Compound	Symmetry	System	Method	Lattice constant a [Å]	Lattice constant b [Å]	Lattice constant c [Å]	Density [g/cm³]	Mean distance to the nearest neighbour [Å]	Shortest distance from S to its first shell of neighbours [Å]
orthorhombic ordered W0.5Mo0.5S2	Pmma	at 4 GPa	PBE+D3(BJ)	11.66	3.119	5.404	6.897	2.390	2.388